compound	space group	case	method	remark	surface energy [J/m2]
(110)-oriented tetragonal Cd2SPo surface	I-42d, #122	6.7-Å-thick slab	PET-MAD-S 1.6 (machine-learned potential)	-	0.36
(001)-oriented orthorhombic ScGe3 surface	Cmcm, #63	5.7-Å-thick slab	SevenNet-l3i5 (machine-learned potential)	-	0.86
(101)-oriented tetragonal ZnSr4Ba surface	P4/mmm, #123	11.6-Å-thick slab	HISS	doubtful: it includes the strain energy of another functional's geometry	0.45
SrPd2In	P63/mmc	(11-20) surface, 9.2 Å film	PBEsol	-	0.98
(11-20)-oriented rhombohedral AgLaSeTe surface	R-3m, #166	9.5-Å-thick slab	r²SCAN	-	0.44
(11-20)-oriented trigonal GaFeCsF6 surface	P312, #149	8.1-Å-thick slab	HISS	doubtful: it includes the strain energy of another functional's geometry	0.36
(110)-oriented zircon-type CrLuO4 surface	-	7.4-Å-thick slab	r²SCAN	-	0.85
(100)-oriented triclinic MoCa2N3 surface	P-1, #2	9.8-Å-thick slab	PBEsol	-	1.07
(10-10)-oriented hexagonal Bi2GaZr3Hf3 surface	P-62m, #189	6.6-Å-thick slab	PBEsol	-	1.54
(010)-oriented orthorhombic In2Rh3Mg surface	Cmmm, #65	6.7-Å-thick slab	r²SCAN	-	1.59
(110)-oriented orthorhombic GaZr3N surface	Cmcm, #63	6.4-Å-thick slab	r²SCAN	-	2.13
(010)-oriented monoclinic HgK2Te2 surface	C2/m, #12	7.0-Å-thick slab	PBEsol	-	0.12
(110)-oriented orthorhombic La4SbSe2S surface	Imma, #74	12.2-Å-thick slab	PBEsol	-	0.56
(110)-oriented Heusler Co2TiSi surface	-	8.0-Å-thick slab	LDA	doubtful: it includes the strain energy of another functional's geometry	2.17
(11-20)-oriented rhombohedral Cu2Pt2Co surface	R3m, #160	6.7-Å-thick slab	PBEsol	-	2.20
(010)-oriented monoclinic CoBa2B2O6 surface	C2/m, #12	7.9-Å-thick slab	PBEsol+U	not the ground state; doubtful: it includes the strain energy of another functional's geometry	1.03
(010)-oriented monoclinic FeMnS3 surface	P21/m, #11	8.1-Å-thick slab	HSE06	doubtful: it includes the strain energy of another functional's geometry	0.78
CoAl3	P63/mmc	(0001) surface, 11.2 Å film	r²SCAN+rVV10	-	1.90
NiCuAl2	P4/mmm	(110) surface, 6.1 Å film	LDA (VWN)	doubtful: it includes the strain energy of another functional's geometry	1.61
(110)-oriented monoclinic Tl2TeCl2Br4 surface	C2/m, #12	11.9-Å-thick slab	r²SCAN+rVV10	-	0.14
Ba4Bi2S	C2/m	(010) surface, 9.6 Å film	PET-OMat-S+D3(BJ) (machine-learned potential)	-	0.62
(100)-oriented orthorhombic BaSrCdPBi surface	Cmc21, #36	6.9-Å-thick slab	PET-OMat-S (machine-learned potential)	-	0.54
SrMgAg	Pnma	(100) surface, 7.7 Å film	r²SCAN+D4	doubtful: it includes the strain energy of another functional's geometry	0.75
(11-20)-oriented trigonal CdPb2STe2 surface	P-3m1, #164	10.8-Å-thick slab	LDA	doubtful: it includes the strain energy of another functional's geometry	0.42